First-principles data

According to r2SCAN, Sr2ZrSe4 (P-62m) has a calculated bandgap energy of 1.09 eV. According to HSE06, CuMg4V2O10 (C2/m) has a calculated bandgap energy of 1.80 eV. According to r2SCAN, CoVWN4 (I-4) has a calculated bandgap energy of 0.00 eV. At the GW (G₀W₀@r2SCAN) level, LiYbAlF6 (P-31c) shows a calculated bandgap energy of 3.12 eV. According to HSE06, InSbTe3 (R3m) has a calculated bandgap energy of 0.30 eV. At the r2SCAN level, Rh2S3 (R-3c) shows a calculated bandgap energy of 0.67 eV. Experimentally, Rh2S3 (orthorhombic, Pbcn) has a band gap of 0.8 eV (thermal gap). At the r2SCAN level, NaReSiO6 (P2_1) shows a calculated bandgap energy of 3.27 eV. At the r2SCAN level, Co3Ni4Pt (P4/mmm) shows a calculated bandgap energy of 0.00 eV.